Calculations on Ru-substituting Ni at the [001] symmetric tilt Σ5 (210) grain boundary in CsCl-type RuAl (substituting for Ru 1.5 Å from the boundary plane, one solute atom per 1.19 nm²) with r²SCAN (remark: not checked against measurements) yield a segregation energy E_seg (zero: solute substituting in bulk RuAl, negative: bound) of 0.12 eV.

Calculations on the nearest metal to an H on metal at an O vacancy holding two H (charge 0) in gallium zinc oxide (amorphous, 1 Ga per 1 Zn) with r2SCAN ΔSCF (remark: not checked against measurements; a learned potential made the glass; some sites include a lasting rearrangement of the glass) yield a site-averaged Zn 2p CLS (7 Zn sites, site BE minus mean Zn BE in the defect-free film) of 0.07 eV, a lowest Zn 2p binding energy shift among 7 Zn sites with respect to the Zn average in the defect-free film of -0.13 eV, a highest zinc 2p binding-energy shift among the 7 sites occupied by zinc, with that element's mean in the defect-free film taken as zero of 0.49 eV and a 1-standard-deviation spread of the Zn 2p XPS chemical shift over the 7 sites at which that atom is zinc of 0.21 eV.

Calculations on F on O's site next to interstitial H in alpha-quartz SiO2 [P3221] (net spin 1 μB at charge -1 and 0 μB at charge -2) with HISS (remark: it has rearranged away from the named sites; one charge is never the lowest (negative U); the pair isn't bound at some charges; one vibration describes it poorly; such values missed their lab check) yield a Huang–Rhys factor in charge state -1, starting from the geometry of charge state -2 of 52, an effective phonon energy ħΩ in charge state -1, along the -1/-2 configuration coordinate of 32 meV, a Huang–Rhys factor in charge state -2, starting from the geometry of charge state -1 of 59, an effective phonon energy ħΩ in charge state -2, along the -1/-2 configuration coordinate of 34 meV and a PL FWHM (0 K, hole capture, initial charge -2) of 0.65 eV.

With HSE06, we obtain for polar o-HfO2 co-doped with cation-site Gd (12.5%) and anion-site F (6.25%) (stress-free, one quasi-random Hf28Gd4O60F4 cell) (remark: not checked against measurements) a BH of 210 GPa and a VRH shear modulus of 105 GPa.

With r2SCAN with semicore states, we obtain for an O atom (bonded to 3 In and 1 Zn at 2.07 to 2.25 Å) in indium zinc oxide (amorphous, 2 In per 1 Zn) (defect-free, quenched sample 3) (remark: such values missed their lab check; a learned potential made the glass) a ¹⁷O NMR quadrupolar coupling parameter C_Q of -2.27 MHz.

Calculations on Re substituting for Ga in monoclinic gallia (charge +1, spin 3/2, on the Ga site with 6 O at a mean 2.00 Å, about Cs symmetry, nucleus: Re with 6 O at 2.00 to 2.06 Å, part of the defect and with the most spin) with DD-PBE0 on HSE06 geometries yield a spin-up minus spin-down electron count in the atom's Voronoi cell of 2.319 electrons.

With r²SCAN, we obtain for Zn hopping between interstitial positions in sinoite (disilicon dinitride oxide) (path: the lowest for long-range travel along one line, charge +2) (remark: not checked against measurements) a lowest principal value of the elastic dipole difference, saddle point minus orientation-averaged ground state (positive = expansive) of 4.4 eV, an intermediate principal value of the saddle-point elastic dipole tensor relative to the orientation-averaged ground state (positive = expansive) of 8.8 eV and a max. principal value of the migration dipole tensor, transition state minus orientational average of the ground state (> 0 for expansion) of 15.7 eV.

With rev-vdW-DF2//r2SCAN+rVV10, we obtain for the etch step F2(g) → F (on a further Ge) + F (on a further Ge), with the surface's Ge-H parted, and Ge-H and H-F formed (the first reaction of F2 near the Ge-Ge back bond of (*Ge)GeF3; once the site has reacted with 2 HF) on Ge(111):H (1 H per top Ge) (1.25 nm² cell) (remark: not checked against measurements) a ΔE_ads prior to reaction (< 0 when bound) of -0.09 eV and a ΔE (separated reactants → product) of -4.91 eV.

Calculations on the gas-phase dissociation BH(tBu)2⁺ → B(tBu)2 + H⁺ with ωB97M-V//ωB97X-D3(BJ) (remark: not checked against measurements) yield a 0 K dissociation energy of 9.10 eV.

Calculations on the reaction Ga(CH3)3(g) → Ga(CH3)2* + CH3* (dissociative adsorption; Ga(CH3)2 goes to the N atom and CH3 to the In atom) at two bonded surface atoms (bare In and bare N) on unpassivated clean InN(11-20) surface (1.40 nm² cell) with rev-vdW-DF2//r2SCAN+rVV10 (remark: not checked against measurements) yield an adsorption energy of the reactant before it reacts (negative values mean binding) of -1.51 eV and a reaction energy ΔE, separated reactants → product of -1.86 eV.

Calculations on the surface reaction Mo(acac)3(ads) → Mo(acac)2(ads) + acac(ads) on Mo(110) at an initial B coverage of 24.0 nm⁻² (1.75 nm² cell, acac: acetylacetonate) with harmonic transition-state theory on r2SCAN+rVV10//rev-vdW-DF2 (remark: the same calculation in rev-vdW-DF2 missed its lab check on clean surfaces' barriers; the search may have missed a lower arrangement of the layer; DFT didn't follow the whole path; may be too fast, as any rise to the separated fragments isn't counted) yield a decadic logarithm of the forward rate coefficient in s⁻¹ at 200 °C of 12.0, a decadic logarithm of the forward rate coefficient in s⁻¹ at 300 °C of 12.6, a decadic logarithm of the forward rate coefficient in s⁻¹ at 400 °C of 13.1 and a log10 of the reactive sticking coefficient at 300 °C of 0.0.

With ωB97X-D3(BJ), we obtain for the product-side complex on the gas-phase ligand-exchange pathway from AlF3 + In(CH3)3 to Al(CH3)F2 + In(CH3)2F (singlet) a d(Al–F) for the bond broken by the reaction of 1.77 Å, a Mayer bond order (MBO) of the Al–F bond cleaved during the reaction of 0.71, a d(In–C) for the bond broken by the reaction of 4.63 Å, a Mayer bond order (MBO) of the In–C bond cleaved during the reaction of 0.00, an aluminum–carbon distance for the bond that the reaction forms of 1.93 Å and an aluminum-carbon bond order from Mayer analysis for the bond that the reaction forms of 1.11.

Calculations on H2O2(ads) → 2 OH(ads) on Rh(111) with 11.9 preadsorbed O atoms per nm² (1.01 nm² cell) with r2SCAN+rVV10//rev-vdW-DF2 (remark: not checked against measurements; the slab's lower magnetic state isn't used) yield a reaction energy relative to isolated adsorbed species, without coadsorbate interactions of -1.38 eV.

Calculations on N hopping between interstitial positions in vanadium aluminum carbide [P63/mmc] (in the fastest direction, within the (001) plane) with r2SCAN + harmonic transition-state theory (remark: not checked against measurements; one saddle of the network is mostly a move of host atoms, with an assumed prefactor; most of the impurity would be trapped at vacancies, so a measured diffusivity would be lower) yield a base-10 logarithm of the diffusivity D (m²/s) at 100 °C of -33.4, a base-10 logarithm of the diffusivity D (m²/s) at 400 °C of -21.1, a base-10 logarithm of the diffusivity D (m²/s) at 800 °C of -15.5, an effective activation energy of diffusivity, −kB d(ln D)/d(1/T), at 400 °C of 2.04 eV and a log10 of the diffusion pre-exponential factor D0 (m²/s) at 400 °C of -5.9.

Calculations on N_O-H complex near the a-Al2O3/a-InGaZnO4 interface (2.7 Å into the amorphous Al2O3 from interface 1) with r²SCAN (remark: one site in one model; includes a wider rearrangement of the stack; not checked against measurements) yield a detachment energy of hydrogen as a free atom, with the charge state staying at +1 of 3.75 eV, a detachment energy of hydrogen as a free atom, with the charge state staying at 0 of 4.26 eV and an Eb(H) at EF = EC of a-InGaZnO4 (vs. free H atom, Eb > 0 means bound) of 3.30 eV.

Calculations on Si substituting for O in bixbyite indium sesquioxide (charge +4, Si relaxed off the site, like an interstitial beside a vacancy, no free-carrier scattering, 1e20 defects/cm³) with PBEsol (partly with r2SCAN force constants) + T-matrix and Boltzmann transport (remark: the same calculation in r2SCAN missed its lab check on dopants that give free carriers) yield an average inverse relaxation time for phonon-defect scattering at 0.5 THz (mass term only) of 0.00019 ns⁻¹, an average inverse relaxation time for phonon-defect scattering at 1 THz (mass term only) of 0.0029 ns⁻¹, an average inverse relaxation time for phonon-defect scattering at 1.5 THz (mass term only) of 0.014 ns⁻¹, an average inverse relaxation time for phonon-defect scattering at 2 THz (mass term only) of 0.047 ns⁻¹, an average inverse relaxation time for phonon-defect scattering at 3 THz (mass term only) of 0.16 ns⁻¹ and an average inverse relaxation time for phonon-defect scattering at 4 THz (mass term only) of 0.21 ns⁻¹.

Calculations on gaseous Mo(CO)2(N2) (name: dicarbonyl(dinitrogen)molybdenum) with binary-encounter-Bethe (BEB) theory on G0W0 levels//ωB97X-D3(BJ) (remark: not checked against measurements) yield a σ_ion (total, electron impact, 50 eV) of 15.5 Å², a σ_ion (total, electron impact, 70 eV) of 16.6 Å², a σ_ion (total, electron impact, 100 eV) of 16.4 Å², a σ_ion (total, electron impact, 200 eV) of 13.4 Å², a σ_ion (total, electron impact, 500 eV) of 8.12 Å² and a σ_ion (total, electron impact, 1000 eV) of 4.98 Å².

With r2SCAN on HSE06 geometries, we obtain for the complex formed by La substituting for Hf and La substituting for Hf in polar orthorhombic hafnium dioxide [Pca21] (charge -1, spin 1/2, about C1 symmetry, nucleus: Hf with 7 O at 2.03 to 2.23 Å, 2.23 Å from the atom with the most spin) (remark: this charge is never the stable one; the defect's images may have set the spin's place; the electron may be partly the host's own) a spin-up minus spin-down electron count in the atom's Voronoi cell of -0.004 electrons.

Calculations on N substituting for Te in zinc telluride (charge -1) with r²SCAN yield a separation between the nitrogen atom and each of its 4 nearest zinc atoms of 1.99 Å and a k_stretch(N–Zn) for the 4 nearest Zn atoms of 6.6 eV/Å².

Calculations on monolayer SiGeSeTe adopting the SnS structure, with Si and Se located above Ge and Te (uniform polarization reversal at fixed lattice, at the transition state) with r2SCAN+rVV10 (remark: not checked against measurements) yield a Ge–Se separation, Ge with coordination 5 of 2.46 Å, a shortest Ge–Te bond length for 5-coordinate Ge of 2.82 Å, a max d(Ge-Te) for CN(Ge) = 5 of 3.29 Å, a Si–Te separation, Si with coordination 5 of 2.63 Å, a shortest Si–Se bond length for 5-coordinate Si of 2.66 Å and a max d(Si-Se) for CN(Si) = 5 of 3.46 Å.

Calculations on the complex formed by N substituting for O and N substituting for O in theta-aluminium oxide (charge +1, spin 1/2, on the O site with 3 Al at a mean 1.79 Å and the O site with 3 Al at a mean 1.79 Å, about C2h symmetry, nucleus: N with 1 N at 1.39 Å and 3 Al at 1.99 to 2.04 Å, part of the defect and with the most spin, mean of 2 alike) with HSE06 (remark: this charge is never the stable one) yield an atomic p spin population ρp (PAW sphere) of 0.268 electrons.

Calculations on an O atom (bonded to 1 H at 1.05 Å and 2 Al at 1.77 to 1.81 Å; bonded to the added H; 0.6 Å into the amorphous Al2O3 from the interface) at an O vacancy with added H (charge +3; 0.6 Å into the amorphous Al2O3 from the interface) in a stack of Al2O3 on SiO2 (both amorphous) with HSE06 ΔSCF (remark: atoms' shifts narrowly missed their lab check; one small model of the interface; includes a wider rearrangement of the stack; atoms move off their sites; the passivant doesn't stay bonded at the defect) yield an O 1s CLS vs. mean BE inside defect-free a-Al2O3 of 3.55 eV.

Calculations on single layer Si2SSe of SnS type (upper: Si and S, lower: Si and Se) (in a form with no polar shift, on the polar form's lattice) with r²SCAN (remark: not checked against measurements; the gap closes away from the polar form, so it's sensitive to the k-mesh; the gap closes, so it's sensitive to the k-mesh) yield an energy difference ΔE relative to the polar phase of 1421.60 meV per 4-atom cell.

Calculations on a monolayer of Ga2Se2Te adopting the α-In2Se3 structure, layer sequence Se–Ga–Te–Ga–Se from top to bottom (relaxed from a polar start, fourfold metal below and sixfold above) with HSE06 on r2SCAN+rVV10 geometries (remark: not checked against measurements; the polar form is unstable; another form is lower than the polar one) yield a calculated energy gap of 0.45 eV.